Calculated properties

DFT (LDA) run on PbZrO3 (space group Amm2, orthorhombic) (remark: doubtful: it includes the strain energy of another functional's geometry) finished: E_f = -2.8 eV atom⁻¹
BLYP run on HgGeBiSb (space group P-4, tetragonal), m/n superlattice, m = 2, n = 2 (remark: doubtful: it includes the strain energy of another functional's geometry) finished: E_f = 0.1 eV atom⁻¹